With r2SCAN, we obtain for BTi₃ in Cmcm, #63 a volumetric mass density of 4.53 g/cm³, an energy relative to the most stable decomposition products of 70 meV atom⁻¹, an atomisation energy per atom of 5.44 eV/atom and a N(EF) of 0.80 per eV per atom.